Calculated properties

TlIO$_3$ (thallium(I) iodate) (R3m, No. 160) was studied in r2SCAN meta-GGA, where its theoretical energy band gap equals 3.09 eV.

Within r2SCAN+rVV10, BaSn2S3 (P21/m) is found to have a theoretical energy band gap of 1.53 eV.